Simulation summary

compound	symmetry	system	theory	remark	result
GaH₃···AlH₂(CH₃) product complex formed by gas-phase ligand exchange between GaH₂(CH₃) and AlH₃	-	2S+1 = 1	ωB97X-D3(BJ)	-	interatomic distance R(Ga-C) for the bond cleaved during the reaction 3.86 Å; Mayer bond order of the reaction's scissile Ga–C bond 0.00; interatomic distance R(Al-H) for the bond cleaved during the reaction 3.51 Å; Mayer bond order of the reaction's scissile Al–H bond 0.00; separation of the gallium and hydrogen atoms between which the reaction forms a bond 1.55 Å; Mayer bond order of the new Ga–H bond made by the reaction 0.96
(0001)-oriented α-Al₂O₃ with its surface hydroxylated to 15.3 bridging OH per nm²	-	surface O atom (bonded to H and 2 Al, and to Ga of the adsorbate; donating an H bond to O; 0.1 Å above the adsorbate-free surface's top heavy atom) beside intact adsorbed Ga(NMe2)3, coverage 0.73 × 10¹⁴ cm⁻²	r2SCAN ΔSCF on r2SCAN+rVV10 geometries	its lab check passed, but had no case like this	binding energy Eb of the oxygen 1s level with respect to the vacuum level of the surface without adsorbates (calibrated to one measured line) 536.17 eV; oxygen 1s core-electron binding energy shift (ΔCEBE) from the same level in the substrate 1.93 eV; initial-state contribution to the O 1s core-level shift relative to the substrate peak 1.74 eV; O 1s core-level shift from the substrate line (final-state part only) 0.19 eV
gas-phase protolysis Ru(CH3)Cp(CO)2 + HBr → RuCpBr(CO)2 + CH4	-	-	r2SCAN-D4//ωB97X-D3(BJ)	the same calculation in ωB97M-V missed its lab check on activation energies	298 K enthalpy of the transition structure for elementary step 1 of 2 on the singlet PES relative to infinitely separated reactants 62.7 kJ mol⁻¹
β-Si₃N₄(0001) covered with NH₂ (6.0 nm⁻²) and NH (6.0 nm⁻²)	-	gain peak (mostly the N-H stretch of weakly hydrogen-bonded NH2 bonded to Hf and Si) in the infrared difference spectrum (after less before, reacting groups only, field normal to the surface, 20 cm-1 line width) of the step N-H* + HfBr4 → N-HfBr3* + HBr, cell area 1.5 nm²	r2SCAN+rVV10	not checked against measurements; the product may have lower forms	IR intensity gain per cell, expressed as a single line of equal peak height 41 km/mol
uncovered GaAs (110) crystal face	-	etch step *Ga + *AsH2 + HCl(g) → *Ga-Cl + AsH3(g) (HCl turning AsH2 into AsH3; once the site has reacted with 2 HCl), 1.35 nm² surface cell	transition-state theory on rev-vdW-DF2//r2SCAN+rVV10	not checked against measurements; a lower path may exist; the products lie above the transition state	log10 of the reaction rate per free site in s⁻¹ from the gas phase at 1 Torr and 25 °C 0.7; log10 of the reaction rate per free site in s⁻¹ from the gas phase at 1 Torr and 250 °C 1.7; log10 of the reaction rate per free site in s⁻¹ from the gas phase at 1 Torr and 600 °C 2.4; log₁₀ of the surface reaction rate constant k (s⁻¹) from the adsorbed state at 25 °C 2.8; log₁₀ of the surface reaction rate constant k (s⁻¹) from the adsorbed state at 250 °C 7.1; log₁₀ of the surface reaction rate constant k (s⁻¹) from the adsorbed state at 600 °C 9.5
Zn₄SeS₃	P4̄3m, No. 215	Crᵢ, atomically ordered alloy	HSE06	a lower state may be missing; this method missed its lab check on levels	ZPL of the conduction-band-to-defect transition (initial charge state +2) 1.94 eV; lattice relaxation energy for electron capture by the +2 charge state 0.58 eV; luminescence peak if a centre of charge +2 captures an electron radiatively 1.36 eV; FWHM at 300 K of the luminescence from electron capture by a centre of charge +2 0.42 eV
amorphous mixed oxide of indium, gallium and zinc in the atomic proportions 2:1:1	-	Zn atom (bonded to 4 O; 3.47 Å from the defect) at an O vacancy holding one H (charge -1; as H on metal; the missing O was bonded to 1 In, 1 Ga and 1 Zn; nearest metals Ga at 1.5 Å, In at 1.9 Å, Zn at 2.4 Å, Ga at 3.4 Å and Ga at 3.6 Å)	LAK on r2SCAN geometries	such values missed their lab check; a learned potential made the glass; it may ionize in a larger cell; metals trap two of the electrons, and in HSE06 such forms are almost never as stable as charge +1	C_Q(⁶⁷Zn) -30.7 MHz
polar Pca2₁ phase of HfO₂ with 12.5 cat.% Gd and compensating vacancies on 3.12% of O sites	-	lattice-matched to the polar phase's (001) plane under 0% biaxial strain, own minimum-energy orientation, cation disorder from a single Hf₂₈Gd₄O₆₂ SQS	HSE06 on r2SCAN+rVV10 geometries	not checked against measurements; 4f levels left out	computed band gap Eg (counting any defect levels) 5.39 eV
oxygen interstitial defect in amorphous In-Ga-Zn oxide of metal composition In:Ga:Zn = 3:1:1	-	site whose q = 0 relaxed structure is a peroxide, cation distances 1.99 Å (Zn) and 2.18 Å (In) for one O, 2.15, 2.24 and 2.64 Å (all In) for the other	HSE06 (relaxed in HSE06)	a learned potential made the glass; not checked against measurements, and a related check on crystals missed; one site in one model; includes a lasting rearrangement of the glass	trap depth Ec − Et (-/2-) 1.04 eV; trap level Et − Ev (0/2-) 1.72 eV; trap level Et − Ev (-/2-) 1.19 eV
O₂Si≡Si• centre near the SiO₂/Si(110) interface	-	1.4 Å into the amorphous SiO2 from interface 1, total charge 0, reaction: among the atoms of Si• + H2S, a step that breaks S-H and forms Si-H	r2SCAN	one path at one site in one model; the reactants have a lower arrangement; not checked against measurements	energy of the initial state with respect to the neutral dangling bond plus free H₂S 0.57 eV
the aqueous cleavage of the Si-O bond of Si(CH3)(OH)2-OSiH3 (a cluster model of a low-k organosilicate) by HF2⁻	-	2 further explicit waters, etchant at 1 mol/L, associative path	ωB97M-V/SMD//B3LYP-D4	this method missed its lab check	ΔG(separated reactants → reactant complex) at 25 °C 11.7 kJ mol⁻¹; free energy of the Si–F bond-forming transition state TS1 relative to the isolated reactants at 25 °C 54.7 kJ mol⁻¹; relative Gibbs energy of the intermediate adduct (25 °C, separated reactants taken as zero) 43.7 kJ mol⁻¹; relative Gibbs energy of TS2 (Si-O cleavage and H transfer, 25 °C, separated reactants = 0) 50.2 kJ mol⁻¹; Gibbs free energy of the product complex relative to the separated reactants at 25 °C 8.0 kJ mol⁻¹
Si₃N₄ on the polar planes of Al₀.₂₅Ga₀.₇₅N	-	N vacancy (charge +3; 5.3 Å into the amorphous Si3N4 from the interface at the N face (000-1) of Al0.25Ga0.75N; nearest its centre are N at 2.2 Å, Si at 2.4 Å and Si at 2.6 Å) in a stack	PBEsol on HSE06 geometries	atoms' shifts narrowly missed their lab check; one small model of the interface; includes a wider rearrangement of the stack; atoms move off their sites	change in initial-state N 1s binding energy caused by the defect at one atom 2.2 Å from its centre 1.40 eV; change in initial-state Si 2p binding energy caused by the defect at one atom 2.4 Å from its centre 1.07 eV; change in initial-state Si 2p binding energy caused by the defect at one atom 2.6 Å from its centre 0.37 eV; defect-induced initial-state N 1s binding-energy shift for one atom 2.7 Å from the defect center (lower-valued of 2 site types at that distance) 0.42 eV; defect-induced N 1s core-level binding energy shift (initial-state approximation, single atom at 2.7 Å from the defect centre, higher-valued of 2 groups there) 0.58 eV; defect-induced initial-state N 1s binding-energy shift for one atom 2.8 Å from the defect center (lower-valued of 2 site types at that distance) 0.70 eV
Ir diffusion along the Σ5 (310)[001] symmetric tilt grain boundary in fcc Rh	-	-	RPBE	the same calculation in r2SCAN missed its lab check	diffusion activation energy along [001], including any defect formation 1.36 eV
amorphous HfO₂/amorphous SiO₂ heterostructure	-	O atom (bonded to 3 Hf at 2.05 to 2.11 Å; 2.5 Å from the defect's centre; 2.1 Å into the amorphous HfO2 from the interface) at an O vacancy with added H (charge -1; 1.6 Å into the amorphous HfO2 from the interface) in a stack	r2SCAN ΔSCF on HSE06 geometries	atoms' shifts narrowly missed their lab check; one small model of the interface; includes a wider rearrangement of the stack; atoms move off their sites	ΔEB(O 1s) referenced to the average line position inside the a-HfO₂ layer without the defect -0.35 eV
amorphous In-Ga-Zn oxide (In:Ga:Zn = 2:3:1)	-	O atom (of those within 4 Å) whose 1s level changes most at interstitial H (charge -1)	r2SCAN ΔSCF	not checked against measurements; a learned potential made the glass; some sites aren't minima in HSE06; some sites include a lasting rearrangement of the glass; most sites probably have a lower form	O 1s XPS BE shift variability between sites (1 SD, n = 32) 0.41 eV
o-HfO₂	Pca2₁, No. 29	N_O, O sublattice position coordinated by 3 Hf atoms, mean separation 2.10 Å, total spin magnetization 0 μB (charge state +3), 1 μB (charge state +2)	DD-r2SCAN	it has rearranged away from the named sites	ΔQ in the one-dimensional configuration coordinate diagram (+3/+2) 5.33 amu^½ Å; largest atom displacement on changing charge state, +3/+2 0.64 Å
O/Ru(101̄0) at a coverage of 4.4 atoms/nm²	-	recoil ejection of O from the surface, 0.92 nm² slab at 0 K, outermost O launched along the outward normal, 3 bonds to substrate Ru	r2SCAN+rVV10 on r2SCAN geometries	the same calculation in r2SCAN missed its lab check on differences between elements' cohesive energies	neutral O removal energy at frozen geometry 6.09 eV
the sublimation 1/2 In2(C8H18As)2(Et)4(s) → InAsC12H28(g) (C8H18As has SMILES CC(C)(C)[As-]C(C)(C)C)	-	molecular crystal, space group P2/c, 2 formula units per primitive cell	r2SCAN+rVV10//rev-vdW-DF2	the same calculation in rev-vdW-DF2 missed its lab check on differences between like compounds	heat of sublimation at 298 K 172.4 kJ mol⁻¹
WSi₂	I4/mmm, No. 139	Ge diffusing interstitially	RPBE on r2SCAN geometries	not checked against measurements	migration barrier within the (001) plane 2.08 eV; migration energy for three-dimensional diffusion 2.80 eV
gas-phase reaction Mo(MeCp)(CO)(NO) + SiH(OSiH3)3 → MoH(Si(OSiH3)3)(MeCp)(CO)(NO)	-	second reactant: a molecular model of a hydride; surface modeled: silica	ωB97M-V//ωB97X-D3(BJ)	not checked against measurements; the bond is only partly broken in the product	enthalpy change from reactants to products at 298 K -169.0 kJ mol⁻¹; Gibbs free energy of the products relative to the reactants at 100 °C and 1 bar -91.2 kJ mol⁻¹; Gibbs free energy of the products relative to the reactants at 200 °C and 1 bar -69.8 kJ mol⁻¹; Gibbs free energy of the products relative to the reactants at 300 °C and 1 bar -48.4 kJ mol⁻¹; Gibbs free energy of the products relative to the reactants at 400 °C and 1 bar -27.2 kJ mol⁻¹
aqueous equilibrium [ScCl(H2O)5]²⁺ + Cl⁻ ⇌ [ScCl2(H2O)5]⁺	-	-	r2SCAN-D4/SMD//B3LYP-D4 with 12 explicit outer waters	the same calculation in ωB97M-V/SMD missed its lab check; the method's mean absolute error on like measurements is 2.9 log units	log K for binding at 25 °C -1.3
loss of one CH₃CH(CH₂)CH₃ ligand from Al(CH₃CH(CH₂)CH₃)2(Cp)* to give Al(CH₃CH(CH₂)CH₃)(Cp)* and CH₃CH(CH₂)CH₃* on the Al/Rh termination of RhAl(110)	-	-	r2SCAN+rVV10//rev-vdW-DF2	the same calculation in rev-vdW-DF2 missed its lab check; an adsorbate's ring lies on the surface, and has nearly left its metal	Ea from the adsorbed reactant 0.34 eV
rutile TiO₂	-	(Ga_Ti + V_O) complex, charge state 0, total spin 1/2, approximate point group C1	DD-PBE0 on HSE06 geometries	the defect's images may have set the spin's place	net unpaired spin on all gallium atoms combined 0.00 electrons; net unpaired spin on all oxygen atoms combined 0.03 electrons; net unpaired spin on all titanium atoms combined 0.97 electrons
Cl adatom on bare MgO(100)	-	-	transition-state theory on rev-vdW-DF2 with r2SCAN+rVV10's prefactor	the same calculation in r2SCAN+rVV10 missed its lab check on barriers	hop frequency per pathway in the easiest direction at 25 °C 5.5e+08 s⁻¹; hop frequency per pathway in the easiest direction at 100 °C 2.7e+09 s⁻¹; hop frequency per pathway in the easiest direction at 250 °C 1.6e+10 s⁻¹; hop frequency per pathway in the easiest direction at 400 °C 4.4e+10 s⁻¹